Simulation summary

1. Fe2La3O7 (space group #139): MACE-MPA-0 (machine-learned potential) elastic constant C44 51.68 GPa, Poisson's ratio (Hill average) 0.319, longitudinal speed of sound in a polycrystal 5.637 km/s, transverse speed of sound in a polycrystal 2.905 km/s, elastic Debye temperature 408.7 K